Relaxed structures from a DFT study of Cl2 adsorbed on amorphous HfO2 with 6.7 F per nm²

They can include metastable forms and reference structures, such as a clean host or a free molecule. Learned potentials proposed many of the starting structures, and made any amorphous part.

A slab (Cl2F8H6Hf28O55), relaxed in r2SCAN+rVV10 with the first 49 atoms held:
99
Lattice="11.0452 0 0 -0.3012 10.8186 0 0 0 30" pbc="T T F"
H 3.936 6.808 5
O 4.146 7.473 5.655
H 0.503 1.544 6.021
H 2.618 3.776 6.006
O 1.034 0.885 6.479
O 1.971 3.436 6.627
H 6.892 8.544 6.691
O 1.544 9.102 6.869
O 9.528 8.735 7.066
Hf 3.057 7.979 7.209
H 4.377 10.627 7.22
O 2.018 6.307 7.3
O 4.565 9.685 7.311
O 6.901 8.257 7.61
Hf -0.088 9.996 7.559
O 10.165 4.413 7.75
Hf 2.333 1.742 7.914
O 4.261 1.958 7.916
Hf 1.026 4.792 7.981
H 6.879 6.044 7.958
O 9.872 0.572 8.287
O 6.962 5.309 8.578
O 7.571 2.533 8.751
Hf 8.725 8.243 8.782
O 1.72 0.124 8.932
Hf 5.617 9.168 9.042
O 1.548 3.061 9.13
Hf 8.717 4.309 9.109
O 3.958 7.954 9.117
Hf 5.618 2.347 9.356
O 9.403 6.454 9.389
O 10.53 9.066 9.431
O 5.564 0.263 9.567
Hf 8.797 1.012 9.78
O 7.66 9.826 9.836
O 0.983 5.385 9.872
O 5.046 4.194 9.951
O 6.887 7.56 9.973
O 9.74 2.813 10.215
Hf 6.206 5.764 10.69
O 1.466 8.172 10.661
Hf 0.733 10.249 10.7
Hf -0.152 6.857 10.828
Hf 0.517 3.438 10.92
O 7.726 4.499 10.956
O 4.279 2.079 11.061
O 6.846 1.814 11.203
Hf 3.387 7.977 11.179
O 5.192 9.052 11.168
O 9.947 0.184 11.269
O 0.975 1.495 11.351
O 4.178 6.143 11.358
Hf 5.16 0.322 11.649
O 10.303 5.042 11.622
O 2.771 10.195 11.585
Hf 7.39 8.709 11.742
Hf 4.035 3.959 11.817
O 9.403 8.117 11.822
O 2.051 4.088 12.197
O 6.844 6.849 12.389
O 6.705 10.461 12.517
Hf 7.391 3.182 12.601
O 5.775 4.397 12.653
O 0.413 9.89 12.731
O 0.398 6.859 12.938
Hf 10.742 1.061 12.999
O 2.985 8.085 13.231
O 8.805 1.78 13.32
O -0.035 3.141 13.254
O 3.8 2.724 13.546
O 4.456 0.11 13.554
Hf 10.3 5.125 13.612
O 8.295 4.761 13.719
Hf 10.129 8.61 13.774
Hf 2.232 10.107 13.754
O 7.864 8.672 13.921
O 1.557 1.165 14.016
O 6.419 1.914 13.983
Hf 1.919 3.297 14.143
Hf 7.795 0.239 14.182
Hf 7.49 6.61 14.238
O 3.332 5.152 14.382
Hf 1.919 6.855 14.403
O 9.519 10.518 14.36
O 9.483 6.82 14.631
O 0.875 5.044 14.83
F 5.49 7.119 14.793
Hf 4.646 1.602 14.913
O 0.965 8.609 14.865
F 3.362 0.013 15.645
F 6.447 0.172 15.728
F 5.247 3.507 15.791
Hf 4.65 5.482 15.781
F 2.909 2.62 15.882
F 6.804 5.537 15.907
F 3.187 7.045 16.051
Cl 9.394 3.483 16.255
Cl 0.037 2.466 16.581
F 4.228 5.258 17.614

A slab (Cl2F8H6Hf28O55), relaxed in r2SCAN+rVV10 with the first 49 atoms held:
99
Lattice="11.0452 0 0 -0.3012 10.8186 0 0 0 30" pbc="T T F"
H 3.936 6.808 5
O 4.146 7.473 5.655
H 0.503 1.544 6.021
H 2.618 3.776 6.006
O 1.034 0.885 6.479
O 1.971 3.436 6.627
H 6.892 8.544 6.691
O 1.544 9.102 6.869
O 9.528 8.735 7.066
Hf 3.057 7.979 7.209
H 4.377 10.627 7.22
O 2.018 6.307 7.3
O 4.565 9.685 7.311
O 6.901 8.257 7.61
Hf -0.088 9.996 7.559
O 10.165 4.413 7.75
Hf 2.333 1.742 7.914
O 4.261 1.958 7.916
Hf 1.026 4.792 7.981
H 6.879 6.044 7.958
O 9.872 0.572 8.287
O 6.962 5.309 8.578
O 7.571 2.533 8.751
Hf 8.725 8.243 8.782
O 1.72 0.124 8.932
Hf 5.617 9.168 9.042
O 1.548 3.061 9.13
Hf 8.717 4.309 9.109
O 3.958 7.954 9.117
Hf 5.618 2.347 9.356
O 9.403 6.454 9.389
O 10.53 9.066 9.431
O 5.564 0.263 9.567
Hf 8.797 1.012 9.78
O 7.66 9.826 9.836
O 0.983 5.385 9.872
O 5.046 4.194 9.951
O 6.887 7.56 9.973
O 9.74 2.813 10.215
Hf 6.206 5.764 10.69
O 1.466 8.172 10.661
Hf 0.733 10.249 10.7
Hf -0.152 6.857 10.828
Hf 0.517 3.438 10.92
O 7.726 4.499 10.956
O 4.279 2.079 11.061
O 6.846 1.814 11.203
Hf 3.387 7.977 11.179
O 5.192 9.052 11.168
O 9.946 0.181 11.264
O 0.982 1.487 11.344
O 4.18 6.147 11.357
O 10.29 5.046 11.611
O 2.767 10.189 11.59
Hf 5.172 0.326 11.656
Hf 4.037 3.961 11.809
O 9.406 8.117 11.828
Hf 7.389 8.711 11.752
O 2.057 4.103 12.183
O 6.851 6.846 12.388
O 6.709 10.46 12.546
Hf 7.382 3.188 12.599
O 5.771 4.409 12.655
O 0.407 9.887 12.733
O 0.405 6.832 12.944
Hf 10.734 1.059 12.986
O -0.025 3.14 13.19
O 2.973 8.081 13.24
O 8.804 1.796 13.315
O 3.798 2.725 13.534
O 4.441 0.114 13.552
Hf 10.286 5.108 13.601
O 8.295 4.747 13.723
Hf 10.117 8.609 13.779
Hf 2.223 10.103 13.754
O 7.867 8.653 13.934
O 1.532 1.173 14.024
O 6.398 1.917 13.963
Hf 1.92 3.282 14.113
Hf 7.796 0.281 14.209
Hf 7.488 6.6 14.242
O 9.509 10.521 14.347
O 3.303 5.156 14.381
Hf 1.907 6.852 14.403
O 9.486 6.806 14.623
F 5.473 7.111 14.77
Hf 4.63 1.601 14.915
O 0.844 4.992 14.871
O 0.953 8.604 14.868
F 3.348 0.015 15.64
F 6.4 0.213 15.742
F 5.223 3.504 15.788
Hf 4.636 5.483 15.776
F 2.874 2.632 15.86
F 6.78 5.543 15.907
F 3.177 7.045 16.051
Cl 10.107 3.469 16.194
Cl 8.563 2.237 16.633
F 4.234 5.271 17.613

A slab (Cl2F8H6Hf28O55), relaxed in r2SCAN+rVV10 with the first 49 atoms held:
99
Lattice="11.0452 0 0 -0.3012 10.8186 0 0 0 30" pbc="T T F"
H 3.936 6.808 5
O 4.146 7.473 5.655
H 0.503 1.544 6.021
H 2.618 3.776 6.006
O 1.034 0.885 6.479
O 1.971 3.436 6.627
H 6.892 8.544 6.691
O 1.544 9.102 6.869
O 9.528 8.735 7.066
Hf 3.057 7.979 7.209
H 4.377 10.627 7.22
O 2.018 6.307 7.3
O 4.565 9.685 7.311
O 6.901 8.257 7.61
Hf -0.088 9.996 7.559
O 10.165 4.413 7.75
Hf 2.333 1.742 7.914
O 4.261 1.958 7.916
Hf 1.026 4.792 7.981
H 6.879 6.044 7.958
O 9.872 0.572 8.287
O 6.962 5.309 8.578
O 7.571 2.533 8.751
Hf 8.725 8.243 8.782
O 1.72 0.124 8.932
Hf 5.617 9.168 9.042
O 1.548 3.061 9.13
Hf 8.717 4.309 9.109
O 3.958 7.954 9.117
Hf 5.618 2.347 9.356
O 9.403 6.454 9.389
O 10.53 9.066 9.431
O 5.564 0.263 9.567
Hf 8.797 1.012 9.78
O 7.66 9.826 9.836
O 0.983 5.385 9.872
O 5.046 4.194 9.951
O 6.887 7.56 9.973
O 9.74 2.813 10.215
Hf 6.206 5.764 10.69
O 1.466 8.172 10.661
Hf 0.733 10.249 10.7
Hf -0.152 6.857 10.828
Hf 0.517 3.438 10.92
O 7.726 4.499 10.956
O 4.279 2.079 11.061
O 6.846 1.814 11.203
Hf 3.387 7.977 11.179
O 5.192 9.052 11.168
O 9.947 0.184 11.269
O 0.975 1.495 11.35
O 4.178 6.143 11.358
Hf 5.16 0.322 11.649
O 10.304 5.042 11.623
O 2.771 10.195 11.585
Hf 7.39 8.71 11.742
Hf 4.035 3.959 11.817
O 9.403 8.117 11.822
O 2.051 4.088 12.197
O 6.844 6.849 12.389
O 6.706 10.461 12.517
Hf 7.391 3.182 12.601
O 5.776 4.397 12.653
O 0.414 9.89 12.731
O 0.397 6.86 12.938
Hf 10.742 1.061 12.999
O 2.986 8.086 13.23
O 8.806 1.78 13.32
O -0.035 3.141 13.255
O 3.801 2.724 13.546
O 4.456 0.111 13.554
Hf 10.3 5.125 13.613
O 8.295 4.762 13.719
Hf 10.13 8.61 13.774
Hf 2.232 10.108 13.754
O 7.865 8.672 13.921
O 1.557 1.165 14.016
O 6.42 1.914 13.983
Hf 1.919 3.297 14.143
Hf 7.796 0.239 14.182
Hf 7.49 6.612 14.238
O 3.334 5.152 14.382
Hf 1.92 6.856 14.402
O 9.52 10.519 14.36
O 9.483 6.821 14.631
O 0.877 5.045 14.829
F 5.49 7.12 14.794
Hf 4.646 1.602 14.913
O 0.965 8.61 14.865
F 3.362 0.013 15.645
F 6.447 0.173 15.728
F 5.247 3.507 15.792
Hf 4.65 5.482 15.782
F 2.91 2.62 15.882
F 6.804 5.537 15.907
F 3.187 7.045 16.051
Cl 9.4 3.497 16.237
Cl 0.046 2.493 16.591
F 4.226 5.257 17.613
